{"compound": "wurtzite AlN", "space_group": "#186", "system": "substitutional yttrium impurity at the aluminum site adjacent to an aluminum vacancy, charge -2, spin 1/2, about Cs symmetry, nucleus: N with 3 Al at 1.86 Å, with the most spin", "method": "PBEsol on HSE06 geometries", "¹⁴N Fermi contact hyperfine constant [MHz]": 18.0, "¹⁴N anisotropic hyperfine constant b (A∥ = a + 2b) [MHz]": 29.6, "C_Q(¹⁴N) [MHz]": 4.02, "Voronoi spin population of the atom [electrons]": 0.637}